Computed values

monoclinic BiNa2S3SbTe (Cm), superlattice with a 1 + 1 repeat by LDA → conduction-band effective mass 0.20 m₀
tetragonal KLiTe (P4/nmm) by SCAN (remark: doubtful: it includes the strain energy of another functional's geometry) → formation energy per atom -1.23 eV/atom